Relaxed structures from a DFT study of the reaction Ta(NtBu)(NEt2)3 → Ta(NtBu)(NEt2)2* + NEt2* (dissociative adsorption) on bare α-Al2O3(0001)

They can include metastable forms, forms that only their symmetry keeps from distorting, and reference structures, such as a clean host or a free molecule. Many lattices were held, and may come from another functional. Learned potentials proposed many of the starting structures, and made any amorphous part.

A slab (56 Al, 16 C, 39 H, 4 N, 84 O and 1 Ta atoms), relaxed in r2SCAN+rVV10 with the first 35 atoms held:
200
Lattice="12.5758 0 0 -6.2879 10.891 0 0 0 27.5" pbc="T T F"
Al 0.001 0 6
Al 8.085 1.556 6
Al 3.594 3.112 6
Al -0.897 4.668 6
Al 7.187 6.224 6
Al 2.696 7.78 6
Al -1.796 9.335 6
O 11.002 0.59 6.137
O 1.299 1.069 6.137
O 3.871 1.453 6.137
O 6.511 2.146 6.137
O 9.383 2.625 6.137
O -0.621 3.009 6.137
O 2.019 3.702 6.137
O 4.892 4.181 6.137
O 7.464 4.565 6.137
O -2.472 5.258 6.137
O 0.401 5.737 6.137
O 2.972 6.121 6.137
O 5.612 6.814 6.137
O -4.091 7.293 6.137
O -1.519 7.677 6.137
O 1.121 8.369 6.137
O 3.994 8.848 6.137
O 6.565 9.233 6.137
O -3.37 9.925 6.137
O -0.498 10.404 6.137
O 2.074 10.788 6.137
Al 5.39 1.038 7.002
Al 0.899 2.594 7.002
Al 8.984 4.149 7.002
Al 4.492 5.705 7.002
Al 0.001 7.261 7.002
Al -4.49 8.817 7.002
Al 3.594 10.373 7.002
Al 2.696 0.515 7.28
Al 10.773 2.076 7.281
Al 6.293 3.631 7.283
Al 1.8 5.192 7.28
Al -2.696 6.741 7.286
Al 5.388 8.298 7.285
Al 0.902 9.854 7.284
O 4.275 0.061 8.284
O 6.788 0.56 8.276
O 9.597 0.928 8.267
O -0.206 1.618 8.271
O 2.306 2.122 8.279
O 5.103 2.488 8.276
O 7.873 3.173 8.278
O 10.4 3.672 8.289
O 0.609 4.049 8.279
O 3.366 4.72 8.293
O 5.883 5.228 8.278
O 8.7 5.602 8.282
O -1.109 6.298 8.276
O 1.404 6.788 8.282
O 4.201 7.146 8.275
O 6.971 7.84 8.291
O -3.094 8.343 8.287
O -0.29 8.719 8.289
O 2.477 9.397 8.281
O 4.995 9.888 8.275
O -4.783 10.277 8.293
Al 8.096 1.551 9.169
Al 3.612 3.103 9.191
Al -0.897 4.696 9.187
Al 7.183 6.211 9.185
Al 2.702 7.782 9.18
Al -1.802 9.336 9.189
Al 6.264 10.886 9.182
Al 0.897 2.592 9.488
Al 5.401 1.035 9.563
Al 8.988 4.144 9.616
Al 4.486 5.708 9.575
Al 0.004 7.276 9.58
Al -4.497 8.811 9.583
Al 3.588 10.367 9.613
O 11.18 0.478 10.446
O 9.213 2.502 10.448
O 7.455 4.784 10.444
O 3.81 8.729 10.45
O 8.366 0.123 10.464
O 1.117 1.036 10.504
O 3.901 1.654 10.477
O 6.674 2.027 10.472
O -0.545 3.189 10.511
O 2.131 3.553 10.521
O 4.686 4.089 10.48
O -2.267 5.142 10.464
O 0.214 5.67 10.478
O 2.987 6.323 10.493
O 5.766 6.693 10.501
O 8.299 7.199 10.499
O -1.503 7.886 10.497
O 1.293 8.266 10.486
O 6.575 9.448 10.488
O -3.206 9.806 10.488
O -0.684 10.33 10.503
Al 2.696 0.511 11.501
Al 10.749 2.062 11.487
Al 6.318 3.631 11.469
Al 1.785 5.222 11.51
Al -2.707 6.702 11.505
Al 5.367 8.318 11.5
Al 0.938 9.875 11.491
Al 8.114 1.564 11.744
Al 3.603 3.111 11.792
Al -0.921 4.673 11.788
Al 7.208 6.193 11.773
Al 2.709 7.834 11.76
Al -1.795 9.32 11.772
Al 6.234 10.876 11.773
Al 0.901 2.612 12.123
O -0.394 1.545 12.546
O 7.711 3.098 12.55
O 6.983 0.465 12.63
Al 5.389 1.027 12.587
O 2.45 2.001 12.576
O 5.128 2.695 12.611
O -2.036 3.554 12.599
O 0.623 4.252 12.583
O 3.194 4.647 12.616
O 6.065 5.104 12.627
Al 4.493 5.723 12.632
O 8.717 5.73 12.622
O -1.298 6.199 12.648
O 1.591 6.707 12.631
O 4.206 7.386 12.647
O 6.778 7.732 12.63
O -2.919 8.208 12.636
O -0.263 8.939 12.635
O 2.337 9.363 12.596
O 5.108 9.803 12.625
O -4.793 10.467 12.613
O -2.206 10.845 12.63
O 9.599 1.164 12.694
Al 0.004 7.274 12.689
Al -4.498 8.807 12.688
Al 8.99 4.087 13.137
Al 3.584 10.406 13.191
H -0.539 1.873 14.422
H 7.142 2.064 14.588
H 1.728 1.17 14.683
H 2.393 8.067 14.653
H 7.142 4.766 14.816
H 1.431 10.427 14.849
H -3.082 5.862 14.919
H 0.328 3.255 15.024
H 5.727 2.957 15.062
N 9.012 3.797 15.086
N 3.51 10.623 15.143
H -1.714 4.796 15.163
H 5.567 10.246 15.246
C -0.016 2.254 15.319
H 4.589 8.813 15.337
C 6.747 2.72 15.373
C 7.574 3.997 15.473
C -2.738 4.991 15.497
C 1.175 1.348 15.609
C 2.082 8.527 15.592
C 2.173 10.046 15.561
C 4.659 9.844 15.704
Ta 9.837 1.881 15.771
H 1.033 8.261 15.761
H 0.858 0.384 16.017
H 1.86 1.805 16.329
H 6.721 2.175 16.315
N -0.983 2.345 16.417
H 2.662 8.089 16.409
H 7.53 4.379 16.495
H 1.916 10.435 16.545
C -2.756 5.348 16.973
H 1.328 3.848 17.059
H -2.038 6.154 17.148
C 4.784 9.85 17.218
N 9.032 1.777 17.339
H -0.136 4.813 17.258
H 8.844 5.715 17.299
H 5.594 9.179 17.52
H -2.48 4.498 17.601
H 5.011 10.85 17.596
C -0.417 2.706 17.708
C 0.429 3.973 17.666
H 3.867 9.507 17.705
H 6.676 0.58 17.87
H 0.2 1.873 18.078
H 6.811 3.133 18.245
H -1.243 2.826 18.406
C 8.396 1.687 18.638
H 1.644 10.447 18.592
C 7.409 0.511 18.676
H 0.743 4.233 18.681
C 7.634 2.982 18.947
H 8.301 3.844 18.893
H 10.1 0.623 19.481
H 6.872 0.519 19.629
C 9.45 1.464 19.732
H 10.067 2.354 19.874
H 7.215 2.932 19.957
H 8.952 1.248 20.682

A slab (56 Al, 16 C, 39 H, 4 N, 84 O and 1 Ta atoms), relaxed in r2SCAN+rVV10 with the first 35 atoms held:
200
Lattice="12.5758 0 0 -6.2879 10.891 0 0 0 27.5" pbc="T T F"
Al 0.001 0 6
Al 8.085 1.556 6
Al 3.594 3.112 6
Al -0.897 4.668 6
Al 7.187 6.224 6
Al 2.696 7.78 6
Al -1.796 9.335 6
O 11.002 0.59 6.137
O 1.299 1.069 6.137
O 3.871 1.453 6.137
O 6.511 2.146 6.137
O 9.383 2.625 6.137
O -0.621 3.009 6.137
O 2.019 3.702 6.137
O 4.892 4.181 6.137
O 7.464 4.565 6.137
O -2.472 5.258 6.137
O 0.401 5.737 6.137
O 2.972 6.121 6.137
O 5.612 6.814 6.137
O -4.091 7.293 6.137
O -1.519 7.677 6.137
O 1.121 8.369 6.137
O 3.994 8.848 6.137
O 6.565 9.233 6.137
O -3.37 9.925 6.137
O -0.498 10.404 6.137
O 2.074 10.789 6.137
Al 5.391 1.038 7.002
Al 0.899 2.594 7.002
Al 8.984 4.149 7.002
Al 4.492 5.705 7.002
Al 0.001 7.261 7.002
Al -4.491 8.817 7.002
Al 3.594 10.373 7.002
Al 2.696 0.519 7.282
Al 10.785 2.074 7.279
Al 6.286 3.634 7.275
Al 1.8 5.185 7.282
Al -2.696 6.743 7.282
Al 5.389 8.299 7.287
Al 0.901 9.85 7.28
O 4.279 0.05 8.281
O 6.788 0.551 8.271
O 9.602 0.931 8.28
O -0.208 1.619 8.288
O 2.3 2.106 8.277
O 5.106 2.48 8.263
O 7.86 3.181 8.263
O 10.38 3.677 8.276
O 0.606 4.048 8.281
O 3.383 4.734 8.261
O 5.891 5.234 8.268
O 8.694 5.611 8.288
O -1.115 6.289 8.284
O 1.397 6.784 8.278
O 4.208 7.158 8.27
O 6.977 7.849 8.283
O -3.086 8.337 8.291
O -0.288 8.708 8.286
O 2.48 9.397 8.283
O 5.002 9.902 8.3
O -4.769 10.268 8.293
Al 8.072 1.554 9.135
Al 3.601 3.119 9.149
Al 0.02 0 9.205
Al -0.903 4.674 9.166
Al 7.163 6.231 9.181
Al 2.707 7.771 9.173
Al -1.792 9.329 9.188
Al 5.387 1.029 9.568
Al 0.926 2.591 9.608
Al 8.954 4.189 9.58
Al 4.495 5.706 9.596
Al 0.01 7.256 9.568
Al -4.494 8.811 9.578
Al 3.601 10.357 9.605
O 3.891 1.641 10.448
O 9.161 2.541 10.394
O 2.22 3.603 10.413
O 4.725 4.067 10.434
O 7.445 4.791 10.45
O 8.384 0.127 10.466
O 11.216 0.52 10.483
O 1.075 0.981 10.523
O 6.681 2.022 10.457
O -0.62 3.209 10.461
O -2.284 5.105 10.494
O 0.214 5.64 10.492
O 2.976 6.336 10.453
O 5.79 6.713 10.47
O 8.306 7.204 10.499
O -1.487 7.856 10.506
O 1.288 8.249 10.482
O 3.816 8.738 10.459
O 6.596 9.444 10.513
O -3.204 9.794 10.506
O -0.676 10.307 10.486
Al 10.706 2.12 11.183
Al 6.293 3.642 11.449
Al 2.687 0.534 11.482
Al 1.811 5.154 11.454
Al -2.7 6.689 11.496
Al 5.378 8.326 11.496
Al 0.93 9.85 11.477
Al 8.088 1.566 11.702
Al 3.601 3.101 11.696
Al 2.717 7.776 11.746
Al -0.864 4.61 11.769
Al 7.167 6.209 11.761
Al -1.787 9.32 11.779
Al 0 0.08 11.859
O 9.748 1.179 12.5
O 2.478 1.995 12.515
O 3.207 4.625 12.54
O 7.013 0.46 12.623
O 5.131 2.696 12.587
O 7.721 3.081 12.559
O 0.637 4.192 12.603
O 6.037 5.111 12.628
O 8.698 5.745 12.601
O -1.296 6.129 12.648
O 1.592 6.655 12.616
Al 0.001 7.232 12.605
O 4.22 7.356 12.635
O 6.779 7.744 12.631
O -2.91 8.194 12.627
Al -4.489 8.815 12.596
O -0.256 8.908 12.625
O 2.324 9.314 12.581
O 5.122 9.842 12.61
O -2.179 10.851 12.626
Al 5.413 1.032 12.688
O 10.55 3.455 12.65
O -4.762 10.485 12.656
Al 4.463 5.696 12.928
O -0.276 1.596 13.11
Al 8.951 4.134 13.117
Al 3.55 10.374 13.122
Al 1.22 2.757 13.398
Ta 10.703 1.951 14.331
H 6.583 3.997 14.634
H 3.37 6.201 14.735
H -3.418 6.461 14.699
N 9.796 0.314 14.808
H 4.274 4.598 14.839
H 1.348 9.587 14.754
H 4.132 2.651 14.871
N 9.37 3.622 14.945
H -1.474 4.816 14.938
H 1.404 5.12 14.94
H 3.03 1.317 14.998
N 2.073 3.169 14.994
H 3.65 8.524 14.979
H 5.992 10.833 15.243
C 3.532 5.269 15.3
C 3.202 2.331 15.381
H 1.11 0.952 15.473
C 2.16 4.532 15.471
C -2.386 4.728 15.546
H 7.977 2.187 15.552
H 7.24 0.143 15.683
C 6.955 4.048 15.66
C -3.016 6.114 15.652
C 1.519 10.098 15.704
C 8.223 3.219 15.811
C 0.151 0.672 15.923
N -0.69 1.901 15.931
H 7.092 5.096 15.928
H -2.228 6.814 15.949
C 3.765 9.042 15.939
C 3.013 10.381 15.94
H 4.834 9.177 16.118
H 6.184 3.63 16.316
H 3.975 5.578 16.251
H 8.785 6.145 16.419
H -0.253 3.87 16.531
H -2.095 4.412 16.548
H 1.921 4.611 16.549
H 1.129 9.481 16.521
H 3.363 8.385 16.718
C 3.508 2.256 16.876
C -0.229 2.862 16.942
H 8.566 3.221 16.854
H 4.398 1.638 17.043
H 0.829 2.67 17.124
H -5.138 10.076 17.071
C 9.44 0.174 17.295
H 3.711 3.244 17.304
C -5.846 10.89 17.26
H 8.783 1.044 17.359
H 2.688 1.812 17.446
H 10.455 0.511 17.476
H 5.847 10.456 17.73
H 0.914 0.674 17.975
H 10.5 2.983 18.1
H 2.863 10.371 18.09
C -1.005 2.822 18.254
H -0.893 1.867 18.77
H -0.634 3.61 18.917

A slab (56 Al, 16 C, 39 H, 4 N, 84 O and 1 Ta atoms), relaxed in r2SCAN+rVV10 with the first 35 atoms held:
200
Lattice="12.5758 0 0 -6.2879 10.891 0 0 0 27.5" pbc="T T F"
Al 0.001 0 6
Al 8.085 1.556 6
Al 3.594 3.112 6
Al -0.897 4.668 6
Al 7.187 6.224 6
Al 2.696 7.78 6
Al -1.796 9.335 6
O 11.002 0.59 6.137
O 1.299 1.069 6.137
O 3.871 1.453 6.137
O 6.511 2.146 6.137
O 9.383 2.625 6.137
O -0.621 3.009 6.137
O 2.019 3.702 6.137
O 4.892 4.181 6.137
O 7.464 4.565 6.137
O -2.472 5.258 6.137
O 0.401 5.737 6.137
O 2.972 6.121 6.137
O 5.612 6.814 6.137
O -4.091 7.293 6.137
O -1.519 7.677 6.137
O 1.121 8.369 6.137
O 3.994 8.848 6.137
O 6.565 9.233 6.137
O -3.37 9.925 6.137
O -0.498 10.404 6.137
O 2.074 10.789 6.137
Al 5.391 1.038 7.002
Al 0.899 2.594 7.002
Al 8.984 4.149 7.002
Al 4.492 5.705 7.002
Al 0.001 7.261 7.002
Al -4.491 8.817 7.002
Al 3.594 10.373 7.002
Al 2.696 0.519 7.283
Al 10.785 2.074 7.279
Al 6.286 3.635 7.275
Al 1.8 5.185 7.282
Al -2.696 6.743 7.281
Al 5.389 8.299 7.288
Al 0.901 9.85 7.279
O 4.279 0.049 8.281
O 6.787 0.551 8.27
O 9.602 0.931 8.28
O -0.209 1.619 8.289
O 2.299 2.106 8.278
O 5.105 2.48 8.262
O 7.86 3.181 8.262
O 10.381 3.677 8.276
O 0.607 4.047 8.282
O 3.383 4.734 8.261
O 5.891 5.235 8.268
O 8.695 5.611 8.287
O -1.115 6.289 8.284
O 1.397 6.784 8.278
O 4.208 7.158 8.27
O 6.976 7.85 8.283
O -3.086 8.338 8.29
O -0.288 8.708 8.285
O 2.481 9.397 8.283
O 5.001 9.903 8.301
O -4.77 10.269 8.294
Al 8.072 1.554 9.132
Al 0.02 0.001 9.209
Al 3.602 3.119 9.15
Al -0.903 4.673 9.167
Al 7.163 6.231 9.181
Al 2.707 7.771 9.173
Al -1.792 9.328 9.187
Al 5.386 1.028 9.567
Al 0.927 2.591 9.609
Al 8.954 4.189 9.578
Al 4.494 5.707 9.597
Al 0.011 7.255 9.569
Al -4.495 8.812 9.577
Al 3.602 10.356 9.605
O 3.891 1.642 10.448
O 9.163 2.54 10.39
O 2.221 3.604 10.414
O 4.726 4.068 10.436
O 7.444 4.791 10.446
O 8.384 0.126 10.464
O 11.214 0.52 10.488
O 1.073 0.981 10.526
O 6.68 2.021 10.453
O -0.618 3.209 10.463
O -2.282 5.104 10.492
O 0.215 5.639 10.493
O 2.976 6.336 10.453
O 5.789 6.711 10.473
O 8.306 7.206 10.496
O -1.488 7.858 10.503
O 1.289 8.249 10.481
O 3.818 8.738 10.46
O 6.596 9.443 10.514
O -3.205 9.795 10.505
O -0.676 10.307 10.486
Al 10.706 2.121 11.185
Al 2.686 0.534 11.481
Al 6.293 3.643 11.451
Al 1.813 5.155 11.457
Al -2.697 6.691 11.489
Al 5.379 8.326 11.498
Al 0.93 9.848 11.474
Al 8.085 1.564 11.694
Al 3.599 3.102 11.697
Al 2.719 7.774 11.746
Al -0.858 4.611 11.772
Al 7.168 6.209 11.76
Al -1.787 9.32 11.777
Al -0.002 0.085 11.868
O 9.739 1.183 12.501
O 2.473 1.995 12.512
O 7.722 3.082 12.539
O 3.211 4.629 12.54
O 7.012 0.46 12.622
O 5.129 2.696 12.587
O 0.642 4.192 12.609
O 6.051 5.109 12.643
O 8.704 5.746 12.586
O -1.295 6.131 12.648
O 1.593 6.656 12.617
Al 0.002 7.232 12.619
O 4.222 7.351 12.637
O 6.779 7.743 12.632
O -2.91 8.195 12.625
Al -4.49 8.816 12.596
O -0.256 8.908 12.624
O 2.326 9.315 12.577
O 5.121 9.842 12.612
O -2.181 10.85 12.625
Al 5.411 1.032 12.683
O 10.557 3.457 12.652
O -4.763 10.486 12.658
Al 4.475 5.691 12.934
O -0.285 1.594 13.132
Al 8.956 4.133 13.084
Al 3.549 10.379 13.116
Al 1.215 2.75 13.402
Ta 10.668 1.957 14.345
H -3.383 6.54 14.628
H 1.409 9.469 14.728
N 9.79 0.308 14.812
H 4.349 4.476 14.76
H 3.568 6.148 14.812
H 4.126 2.535 14.87
N 9.275 3.597 14.924
H 1.545 5.137 14.871
H 3.783 8.527 14.902
H 2.965 1.256 15.023
N 2.092 3.149 14.992
H 7.181 3.935 15.105
H -1.658 4.902 15.08
H 7.682 2.266 15.194
C 3.667 5.157 15.292
H 5.976 10.877 15.302
C 3.182 2.267 15.388
C 2.246 4.518 15.439
H 1.078 1.017 15.531
C 7.942 3.27 15.538
C -2.615 4.748 15.6
C -3.37 6.074 15.613
H 7.256 0.011 15.659
C 1.563 9.984 15.679
N -0.736 1.95 15.948
C 3.853 9.015 15.882
C 3.044 10.321 15.92
C 0.119 0.732 15.974
H 8.175 5.958 15.955
H 4.911 9.185 16.094
H 4.152 5.364 16.25
H -2.862 6.75 16.308
H -0.375 3.955 16.48
H 1.98 4.64 16.508
H 1.192 9.353 16.495
H -2.386 4.456 16.626
H 3.46 8.315 16.627
C 3.488 2.208 16.884
C -0.276 2.959 16.914
H 0.799 2.82 17.039
H 4.326 1.528 17.067
C 7.868 3.35 17.051
H -5.178 10.159 17.155
C 0.404 0.087 17.325
C 9.435 0.086 17.292
H 3.768 3.188 17.283
H 10.377 0.61 17.426
H 8.624 0.805 17.422
H 6.897 2.964 17.374
H 7.957 4.372 17.423
H 2.636 1.848 17.466
H 8.64 2.748 17.529
H 5.806 10.558 17.803
H 0.877 0.777 18.026
H 3.044 10.222 18.078
H 10.525 3.096 18.176
C -0.977 2.922 18.267
H -0.842 1.968 18.778
H -0.563 3.709 18.905

A slab (56 Al, 16 C, 39 H, 4 N, 84 O and 1 Ta atoms), relaxed in r2SCAN+rVV10 with the first 35 atoms held:
200
Lattice="12.5758 0 0 -6.2879 10.891 0 0 0 27.5" pbc="T T F"
Al 0.001 0 6
Al 8.085 1.556 6
Al 3.594 3.112 6
Al -0.897 4.668 6
Al 7.187 6.224 6
Al 2.696 7.78 6
Al -1.796 9.335 6
O 11.002 0.59 6.137
O 1.299 1.069 6.137
O 3.871 1.453 6.137
O 6.511 2.146 6.137
O 9.383 2.625 6.137
O -0.621 3.009 6.137
O 2.019 3.702 6.137
O 4.892 4.181 6.137
O 7.464 4.565 6.137
O -2.472 5.258 6.137
O 0.401 5.737 6.137
O 2.972 6.121 6.137
O 5.612 6.814 6.137
O -4.091 7.293 6.137
O -1.519 7.677 6.137
O 1.121 8.369 6.137
O 3.994 8.848 6.137
O 6.565 9.233 6.137
O -3.37 9.925 6.137
O -0.498 10.404 6.137
O 2.074 10.789 6.137
Al 5.391 1.038 7.002
Al 0.899 2.594 7.002
Al 8.984 4.149 7.002
Al 4.492 5.705 7.002
Al 0.001 7.261 7.002
Al -4.491 8.817 7.002
Al 3.594 10.373 7.002
Al 2.695 0.52 7.285
Al 10.785 2.074 7.28
Al 6.287 3.633 7.275
Al 1.799 5.185 7.282
Al -2.695 6.743 7.281
Al 5.389 8.3 7.286
Al 0.9 9.85 7.278
O 4.277 0.052 8.285
O 6.785 0.552 8.27
O 9.602 0.931 8.279
O -0.207 1.618 8.29
O 2.3 2.106 8.283
O 5.102 2.483 8.272
O 7.861 3.179 8.262
O 10.381 3.678 8.274
O 0.611 4.046 8.28
O 3.384 4.733 8.266
O 5.89 5.234 8.269
O 8.695 5.61 8.285
O -1.115 6.289 8.279
O 1.401 6.783 8.276
O 4.207 7.156 8.271
O 6.973 7.846 8.286
O -3.09 8.338 8.289
O -0.289 8.71 8.283
O 2.481 9.4 8.277
O 5.002 9.903 8.299
O -4.771 10.269 8.296
Al 8.072 1.553 9.133
Al 0.02 0.002 9.212
Al 3.597 3.117 9.164
Al -0.899 4.674 9.162
Al 7.169 6.226 9.18
Al 2.704 7.778 9.168
Al -1.795 9.327 9.187
Al 5.38 1.03 9.57
Al 0.923 2.592 9.613
Al 8.961 4.182 9.579
Al 4.493 5.704 9.576
Al 0.007 7.254 9.572
Al -4.494 8.814 9.578
Al 3.603 10.361 9.602
O 9.169 2.534 10.394
O 2.224 3.6 10.429
O 7.451 4.787 10.442
O 3.816 8.739 10.449
O 8.383 0.125 10.461
O 11.215 0.521 10.488
O 1.075 0.988 10.539
O 3.882 1.645 10.464
O 6.684 2.02 10.45
O -0.625 3.208 10.451
O 4.723 4.083 10.457
O -2.282 5.109 10.488
O 0.212 5.636 10.474
O 2.987 6.325 10.465
O 5.778 6.7 10.485
O 8.305 7.2 10.494
O -1.496 7.863 10.495
O 1.294 8.252 10.463
O 6.597 9.444 10.509
O -3.209 9.798 10.511
O -0.68 10.309 10.488
Al 10.714 2.122 11.205
Al 6.309 3.629 11.449
Al 2.678 0.541 11.509
Al 1.799 5.152 11.462
Al -2.691 6.693 11.488
Al 5.383 8.338 11.488
Al 0.924 9.846 11.464
Al 8.091 1.557 11.697
Al 3.59 3.094 11.725
Al 2.707 7.78 11.733
Al -0.871 4.614 11.758
Al 7.193 6.204 11.759
Al -1.793 9.319 11.774
Al -0.008 0.092 11.873
O 9.738 1.167 12.509
O 7.732 3.075 12.544
O 7.012 0.453 12.617
O 2.469 2.003 12.574
O 5.137 2.681 12.573
O 10.559 3.456 12.647
O 0.633 4.19 12.566
O 3.211 4.627 12.579
O 6.078 5.096 12.633
O 8.718 5.736 12.593
O -1.292 6.133 12.648
O 1.586 6.659 12.596
O 4.217 7.374 12.622
O 6.782 7.738 12.622
O -2.912 8.192 12.625
Al -4.491 8.816 12.604
O -0.262 8.906 12.621
O 2.31 9.308 12.566
O 5.121 9.837 12.603
O -2.185 10.847 12.633
Al 5.413 1.021 12.688
Al 4.501 5.708 12.705
Al 0.001 7.234 12.675
O -4.769 10.484 12.663
O -0.309 1.59 13.11
Al 8.968 4.121 13.102
Al 3.544 10.353 13.109
Al 1.172 2.773 13.418
Ta 10.65 1.9 14.362
H 4.599 3.434 14.627
H -3.411 6.456 14.661
H 1.281 9.631 14.748
N 9.774 0.243 14.804
H 3.541 8.397 14.751
N 9.29 3.556 14.946
H 0.948 5.208 14.883
H 2.679 5.264 14.938
N 1.819 3.332 15.05
H -1.623 4.838 15.133
H 2.968 1.607 15.196
H 7.645 2.277 15.165
H 7.212 3.967 15.171
H 1.045 0.836 15.253
H 5.958 10.662 15.259
C 1.807 4.749 15.385
C 7.95 3.25 15.558
C -2.588 4.691 15.64
C 2.892 2.586 15.688
C 4.285 3.223 15.65
C -3.334 6.021 15.658
C 3.757 8.861 15.721
C 1.538 10.012 15.738
C 0.171 0.543 15.848
H 4.843 8.955 15.813
H 7.302 0.072 15.884
N -0.73 1.719 15.928
C 3.054 10.216 15.89
H 5.008 2.52 16.081
H 8.237 5.922 16.076
H 4.343 4.145 16.237
H -2.777 6.716 16.293
H 3.409 8.166 16.491
H 1.182 9.308 16.499
H -0.553 3.688 16.589
H -2.376 4.388 16.668
H 2.668 2.361 16.753
C 1.786 5.138 16.869
H -4.883 10.049 16.886
C -0.345 2.687 16.956
H 1.981 6.212 16.953
H 0.74 2.656 17.055
C 7.903 3.254 17.072
C -5.602 10.831 17.149
C 3.323 10.748 17.289
H 10.659 0.089 17.44
H 6.923 2.895 17.398
H 2.561 4.623 17.444
H 0.832 4.944 17.362
H 9.032 0.763 17.473
H 8.658 2.596 17.5
H 8.043 4.25 17.496
H 1.217 0.668 17.764
H 6.191 10.367 17.752
H 3.017 10.002 18.028
C -1.001 2.507 18.319
H 10.489 2.599 18.266
H -0.77 1.542 18.772
H -0.63 3.29 18.99

A slab (56 Al, 16 C, 39 H, 4 N, 84 O and 1 Ta atoms), relaxed in r2SCAN+rVV10 with the first 35 atoms held:
200
Lattice="12.5758 0 0 -6.2879 10.891 0 0 0 27.5" pbc="T T F"
Al 0.001 0 6
Al 8.085 1.556 6
Al 3.594 3.112 6
Al -0.897 4.668 6
Al 7.187 6.224 6
Al 2.696 7.78 6
Al -1.796 9.335 6
O 11.002 0.59 6.137
O 1.299 1.069 6.137
O 3.871 1.453 6.137
O 6.511 2.146 6.137
O 9.383 2.625 6.137
O -0.621 3.009 6.137
O 2.019 3.702 6.137
O 4.892 4.181 6.137
O 7.464 4.565 6.137
O -2.472 5.258 6.137
O 0.401 5.737 6.137
O 2.972 6.121 6.137
O 5.612 6.814 6.137
O -4.091 7.293 6.137
O -1.519 7.677 6.137
O 1.121 8.369 6.137
O 3.994 8.848 6.137
O 6.565 9.233 6.137
O -3.37 9.925 6.137
O -0.498 10.404 6.137
O 2.074 10.788 6.137
Al 5.39 1.038 7.002
Al 0.899 2.594 7.002
Al 8.984 4.149 7.002
Al 4.492 5.705 7.002
Al 0.001 7.261 7.002
Al -4.49 8.817 7.002
Al 3.594 10.373 7.002
Al 2.696 0.519 7.282
Al 10.778 2.071 7.281
Al 6.291 3.631 7.287
Al 1.801 5.188 7.272
Al -2.699 6.743 7.279
Al 5.389 8.299 7.286
Al 0.898 9.855 7.281
O 4.27 0.063 8.289
O 6.786 0.556 8.287
O 9.597 0.933 8.292
O -0.209 1.617 8.281
O 2.305 2.108 8.282
O 5.104 2.486 8.285
O 7.877 3.168 8.302
O 10.378 3.67 8.279
O 0.621 4.047 8.26
O 3.388 4.73 8.268
O 5.894 5.226 8.275
O 8.696 5.602 8.286
O -1.122 6.297 8.26
O 1.4 6.788 8.257
O 4.209 7.151 8.263
O 6.972 7.841 8.292
O -3.098 8.341 8.287
O -0.301 8.719 8.276
O 2.477 9.407 8.276
O 5.001 9.902 8.289
O -4.777 10.266 8.288
Al -0.891 4.684 9.123
Al 2.697 7.778 9.147
Al 0.013 0.003 9.178
Al 8.077 1.541 9.201
Al 3.601 3.123 9.176
Al 7.18 6.212 9.188
Al -1.808 9.337 9.184
Al 5.385 1.044 9.581
Al 0.934 2.594 9.583
Al 8.975 4.15 9.611
Al 4.5 5.702 9.573
Al -0.012 7.278 9.562
Al -4.502 8.807 9.579
Al 3.587 10.356 9.615
O -0.606 3.238 10.394
O 2.228 3.596 10.426
O 0.205 5.659 10.411
O 2.98 6.321 10.444
O 1.28 8.259 10.427
O 3.817 8.718 10.417
O 8.395 0.145 10.506
O 11.178 0.495 10.489
O 1.072 0.98 10.502
O 3.875 1.653 10.5
O 6.686 2.02 10.491
O 9.231 2.49 10.511
O 4.717 4.089 10.482
O 7.464 4.775 10.462
O -2.284 5.131 10.47
O 5.783 6.689 10.485
O 8.298 7.196 10.505
O -1.522 7.885 10.478
O 6.571 9.438 10.504
O -3.232 9.807 10.506
O -0.697 10.324 10.49
Al 10.854 2.12 11.239
Al 1.798 5.187 11.401
Al 2.645 0.546 11.51
Al 6.326 3.61 11.479
Al -2.705 6.71 11.498
Al 5.36 8.305 11.479
Al 0.908 9.86 11.454
Al -0.891 4.687 11.672
Al 2.685 7.798 11.696
Al 8.161 1.515 11.847
Al 3.577 3.111 11.756
Al 7.209 6.186 11.776
Al -1.819 9.331 11.766
Al 6.219 10.886 11.788
O 0.628 4.252 12.434
O 2.286 9.327 12.471
O 6.968 0.445 12.64
O 2.417 2.036 12.631
O 5.112 2.697 12.623
O 7.75 3.083 12.59
O -1.996 3.482 12.603
O 3.174 4.638 12.61
O 6.067 5.096 12.633
O 8.736 5.724 12.628
O -1.284 6.172 12.612
O 1.571 6.671 12.566
O 4.193 7.363 12.588
O 6.772 7.725 12.629
O -2.93 8.207 12.63
Al -4.511 8.816 12.634
O -0.291 8.928 12.61
O 5.088 9.793 12.622
O -4.82 10.487 12.648
O -2.232 10.861 12.629
Al 5.379 1.027 12.657
O -0.433 1.596 12.693
Al 4.486 5.701 12.694
Al 0.005 7.273 12.73
O 9.638 1.018 13.042
Al 0.922 2.725 13.116
Al 8.992 4.117 13.208
Al 3.533 10.062 13.395
Ta 10.798 2.154 14.342
H -0.714 4.971 14.493
H 0.457 0.12 14.649
H 7.124 4.908 14.582
H 2.833 6.617 14.615
H 6.877 2.467 14.745
H 1.264 10.09 14.835
N 0.223 3.127 14.862
H 0.987 5.116 14.874
N 9.436 3.339 14.961
H 2.982 3.358 14.961
H 4.874 8.102 15.038
H 1.288 8.359 15.012
H 5.599 9.777 15.007
C 0.065 4.587 15.15
N 3.186 9.319 15.054
C 1.772 9.29 15.387
C 6.075 10.658 15.435
H 1.383 1.505 15.515
C 7.63 4.938 15.555
H 8.355 5.757 15.558
C 3.266 6.837 15.595
C 3.946 8.21 15.612
N 11.311 0.78 15.651
C 1.17 2.521 15.843
C 7.268 2.481 15.764
H 4.005 6.066 15.848
C 2.508 3.248 15.943
C 8.302 3.604 15.904
H 7.706 1.502 15.979
H 6.855 5.166 16.295
H 2.458 6.754 16.329
H -4.984 9.427 16.267
H 2.422 4.239 16.389
H 6.439 2.65 16.461
H 3.181 2.655 16.571
C -0.31 4.894 16.589
C -5.686 10.184 16.631
H 9.545 1.045 16.726
H -0.549 5.959 16.68
H 4.261 8.401 16.661
H 0.702 2.442 16.829
C 10.535 0.609 16.887
H -1.195 4.328 16.885
C 1.43 9.41 16.873
H 0.354 9.273 17.022
H 4.065 10.432 17.028
H 1.184 0.084 17.108
C 8.784 3.707 17.349
H 0.491 4.677 17.299
H 1.699 10.389 17.277
H 6.267 9.703 17.387
H 9.456 4.558 17.476
H 1.946 8.653 17.472
H 9.293 2.805 17.681
H -1.23 2.303 17.991
H 7.92 3.864 18.002
C 11.159 1.235 18.13
H 12.1 0.763 18.408
H 10.467 1.124 18.971
